Calculated properties

Formula; Symmetry; Case; Method; Remark; Result; experiment
chalcopyrite ZnSiP2; I-42d; (110) surface, 5.7 Å film; DFT (PBEsol); -; CBM depth below vacuum 5.31 eV; -
ordered Sn0.25Si0.75; P-4m2, no. 115; In dopant on a Sn site, 1 in 8; DFT (r2SCAN); doubtful: it includes the strain energy of another functional's geometry; ΔE_sub 0.48 eV; -
cubic germanium telluride(100) slab; -; 6.0 Å film; DFT (PBEsol); doubtful: the cells may differ in a second way, such as a distortion that only some of them made, so their differences needn't come from the stated change; CBM depth below vacuum 3.47 eV; GeTe (R3m): electron affinity 4.2 eV (2e+20 carriers per cm³, from Al-Al2O3-GeTe junction, tunnelling)
NiPdGeSi; P21, no. 4; -; PET-OMat-S (machine-learned potential); -; atomic volume 14.5 Å³/atom; -
HInO2; Pmn21, no. 31; neutral In vacancy, 32-atom cell, from the pure elements; rSCAN; doubtful: it includes the strain energy of another functional's geometry; E_form 9.65 eV; -
Mo2Nb2Se3S3; Pm, no. 6; -; LAK; doubtful: it includes the strain energy of another functional's geometry; enthalpy of formation -0.87 eV atom⁻¹; -
Sc4Al3N7; R-3m; Zn substituting for Al (site 2 of 2), 11.1% Zn; DFT (r2SCAN); -; "a-axis length 3.074 Å; c-axis length 52.23 Å; mean dopant–neighbour distance over the 6 closest atoms 2.209 Å; relative variation of the volume per atom 0.965 %"; -
SnGeO4; Cmmm; (100) surface, 16.3 Å film; DFT (PBE); -; ionization energy 7.84 eV; -
L12 Co3Nb(111) slab; -; 12.4 Å film; DFT (PBE); -; workfunction 4.86 eV; -
TiMoN2; P-3m1; (10-10) surface, 4.9 Å film; DFT (PBE); doubtful: it includes the strain energy of another functional's geometry; surface formation energy 1.95 J m-2; -
CaNiZnP2; I-4m2; neutral P vacancy, 25-atom cell; DFT (PBE); -; near-Fermi-level density of states (DOS, window half-width ≈ 0.4 eV) 0.386 states/eV per atom; -
Sr2MnO4; I4/mmm; -; DFT (PBE); not the ground state; calculated band gap 0.00 eV; -
NbTaAsP(010) slab; Imm2, no. 44; 6.8 Å film; DFT (r2SCAN); -; surface formation energy 2.55 J m-2; -
ordered GaP0.5As0.5; R3m, no. 160; Ge dopant on an As site (site 1 of 2), 1 in 8; MACE-MPA-0 (machine-learned potential); -; ΔE_sub 0.91 eV; -
CdSnP2 (cadmium tin phosphide); R3m, no. 160; (11-20) facet, 4.2 Å film; PET-OMAD-S (machine-learned potential); -; surface formation energy 0.50 J m-2; -
MoCr2Ge6; C222; (001) surface, 6.7 Å film; DFT (PBE); doubtful; surface formation energy 1.26 J m-2; -